DFT results

crystal; symmetry; case; theory; remark; result
wurtzite AlN; P63mc; B on N's site, charge -2, no free-carrier scattering, 1e20 defects/cm³; r2SCAN + T-matrix and Boltzmann transport; "this method missed its lab check on dopants that give free carriers; the defect's scattering is probably a little low; the change in the bonds probably reaches beyond the atoms calculated"; "average phonon-defect scattering rate at 2 THz 0.83 ns⁻¹; average phonon-defect scattering rate at 3 THz 130 ns⁻¹; average phonon-defect scattering rate at 4 THz 13 ns⁻¹; average phonon-defect scattering rate at 6 THz 48 ns⁻¹; average phonon-defect scattering rate at 8 THz 86 ns⁻¹; average phonon-defect scattering rate at 12 THz 85 ns⁻¹"
magnesium monoxide; -; Bi incorporated on the Mg sublattice, charge +1, no free-carrier scattering, 1e20 defects/cm³; r2SCAN + T-matrix and Boltzmann transport; "this method missed its lab check on dopants that give free carriers; the defect's scattering is probably a little low"; "average phonon-defect scattering rate at 2 THz 10 ns⁻¹; average phonon-defect scattering rate at 3 THz 350 ns⁻¹; average phonon-defect scattering rate at 4 THz 230 ns⁻¹; average phonon-defect scattering rate at 6 THz 90 ns⁻¹; average phonon-defect scattering rate at 8 THz 150 ns⁻¹; average phonon-defect scattering rate at 12 THz 220 ns⁻¹"
4H-carborundum; P63mc, hexagonal; F incorporated on the C sublattice, 4H polytype, hexagonal (h) C site, charge -1, F relaxed off the site, no free-carrier scattering, 1e20 defects/cm³; PBEsol (partly with r2SCAN force constants) + T-matrix and Boltzmann transport; "the same calculation in r2SCAN missed its lab check on dopants that give free carriers; the defect's scattering is probably a little low; from a small supercell, whose images affect the defect strongly"; "average phonon-defect scattering rate at 2 THz 1.0 ns⁻¹; average phonon-defect scattering rate at 3 THz 8.1 ns⁻¹; average phonon-defect scattering rate at 4 THz 110 ns⁻¹; average phonon-defect scattering rate at 6 THz 180 ns⁻¹; average phonon-defect scattering rate at 8 THz 170 ns⁻¹; average phonon-defect scattering rate at 12 THz 120 ns⁻¹"
cubic BAs; F-43m; interstitial Na, charge +1, no free-carrier scattering, 1e20 defects/cm³; HSE06 (partly with r2SCAN force constants) + T-matrix and Boltzmann transport; the same calculation in r2SCAN missed its lab check on dopants that give free carriers; "average phonon-defect scattering rate at 1.5 THz 0.13 ns⁻¹; average phonon-defect scattering rate at 2 THz 0.44 ns⁻¹; average phonon-defect scattering rate at 3 THz 2.9 ns⁻¹; average phonon-defect scattering rate at 4 THz 15 ns⁻¹; average phonon-defect scattering rate at 6 THz 83 ns⁻¹; average phonon-defect scattering rate at 8 THz 91 ns⁻¹"
ZnInGaO4; R3m; Fe on Ga's site, ordered model, charge +1, 4 unpaired electrons, no free-carrier scattering, 1e20 defects/cm³; HSE06 (partly with r2SCAN force constants) + T-matrix and Boltzmann transport; "the same calculation in r2SCAN missed its lab check on dopants that give free carriers; the defect's scattering is probably a little low; leaves out scattering by the defect's spin or reorientation; the change in the bonds probably reaches beyond the atoms calculated; the real, disordered material conducts heat much less well"; "average phonon-defect scattering rate at 0.5 THz 0.0038 ns⁻¹; average phonon-defect scattering rate at 1 THz 0.047 ns⁻¹; average phonon-defect scattering rate at 1.5 THz 0.20 ns⁻¹; average phonon-defect scattering rate at 2 THz 0.65 ns⁻¹; average phonon-defect scattering rate at 3 THz 23 ns⁻¹; average phonon-defect scattering rate at 4 THz 18 ns⁻¹"
indium monophosphide; -; Li interstitial, charge +1, no free-carrier scattering, 1e20 defects/cm³; PBEsol (partly with r2SCAN force constants) + T-matrix and Boltzmann transport; "the same calculation in r2SCAN missed its lab check on dopants that give free carriers; the defect's scattering is probably a little low"; "average phonon-defect scattering rate at 0.5 THz 0.014 ns⁻¹; average phonon-defect scattering rate at 1 THz 0.44 ns⁻¹; average phonon-defect scattering rate at 1.5 THz 7.3 ns⁻¹; average phonon-defect scattering rate at 2 THz 46 ns⁻¹; average phonon-defect scattering rate at 3 THz 11 ns⁻¹"
zinc-blende GaAs; F-43m; La on Ga's site, neutral, La relaxed off the site, 1e20 defects/cm³; r2SCAN + T-matrix and Boltzmann transport; "this method missed its lab check; rough, as an atom is too loosely held to be harmonic"; "average phonon-defect scattering rate at 0.5 THz 0.19 ns⁻¹; average phonon-defect scattering rate at 1 THz 120 ns⁻¹; average phonon-defect scattering rate at 1.5 THz 130 ns⁻¹; average phonon-defect scattering rate at 2 THz 95 ns⁻¹; average phonon-defect scattering rate at 3 THz 73 ns⁻¹; average phonon-defect scattering rate at 4 THz 85 ns⁻¹"
monoclinic hafnium(IV) oxide; P21/c, monoclinic; vacant O lattice site, threefold O site, charge +2, no free-carrier scattering, 1e20 defects/cm³; HSE06 (partly with r2SCAN force constants) + T-matrix and Boltzmann transport; "the same calculation in r2SCAN missed its lab check on dopants that give free carriers; the defect's scattering is probably a little low; the host's anharmonic force constants fit less well than usual; a lower structure may have been missed; this charge state may not be the stable one"; "average phonon-defect scattering rate at 1.5 THz 4.0 ns⁻¹; average phonon-defect scattering rate at 2 THz 16 ns⁻¹; average phonon-defect scattering rate at 3 THz 64 ns⁻¹; average phonon-defect scattering rate at 4 THz 75 ns⁻¹; average phonon-defect scattering rate at 6 THz 100 ns⁻¹; average phonon-defect scattering rate at 8 THz 130 ns⁻¹"
monoclinic gallium sesquioxide; -; P incorporated on the Ga sublattice, tetrahedral Ga site, charge +2, no free-carrier scattering, 1e20 defects/cm³; HSE06 (partly with r2SCAN force constants) + T-matrix and Boltzmann transport; "the same calculation in r2SCAN missed its lab check on dopants that give free carriers; the defect's scattering is probably a little low"; "average phonon-defect scattering rate at 1.5 THz 4.2 ns⁻¹; average phonon-defect scattering rate at 2 THz 19 ns⁻¹; average phonon-defect scattering rate at 3 THz 83 ns⁻¹; average phonon-defect scattering rate at 4 THz 99 ns⁻¹; average phonon-defect scattering rate at 6 THz 98 ns⁻¹"
carbon; Fd-3m, cubic; vacant C lattice site, charge +2, no free-carrier scattering, 1e20 defects/cm³; PBEsol (partly with r2SCAN force constants) + T-matrix and Boltzmann transport; "the same calculation in r2SCAN missed its lab check on dopants that give free carriers; from a small supercell, whose images affect the defect strongly; a lower structure may have been missed; this charge state may not be the stable one"; "average phonon-defect scattering rate at 4 THz 0.70 ns⁻¹; average phonon-defect scattering rate at 6 THz 3.8 ns⁻¹; average phonon-defect scattering rate at 8 THz 14 ns⁻¹; average phonon-defect scattering rate at 12 THz 110 ns⁻¹; average phonon-defect scattering rate at 16 THz 220 ns⁻¹; average phonon-defect scattering rate at 24 THz 140 ns⁻¹"
alpha-Al2O3; R-3c; Hf on Al's site, charge +1, no free-carrier scattering, 1e20 defects/cm³; PBEsol (partly with r2SCAN force constants) + T-matrix and Boltzmann transport; "the same calculation in r2SCAN missed its lab check on dopants that give free carriers; the defect's scattering is probably a little low"; "average phonon-defect scattering rate at 2 THz 6.2 ns⁻¹; average phonon-defect scattering rate at 3 THz 230 ns⁻¹; average phonon-defect scattering rate at 4 THz 290 ns⁻¹; average phonon-defect scattering rate at 6 THz 87 ns⁻¹; average phonon-defect scattering rate at 8 THz 100 ns⁻¹; average phonon-defect scattering rate at 12 THz 130 ns⁻¹"
tetragonal rutile tin(IV) oxide; -; Hf incorporated on the Sn sublattice, neutral, 1e20 defects/cm³; r2SCAN + T-matrix and Boltzmann transport; this method missed its lab check; "average phonon-defect scattering rate at 1.5 THz 0.61 ns⁻¹; average phonon-defect scattering rate at 2 THz 5.4 ns⁻¹; average phonon-defect scattering rate at 3 THz 51 ns⁻¹; average phonon-defect scattering rate at 4 THz 35 ns⁻¹; average phonon-defect scattering rate at 6 THz 19 ns⁻¹; average phonon-defect scattering rate at 8 THz 33 ns⁻¹"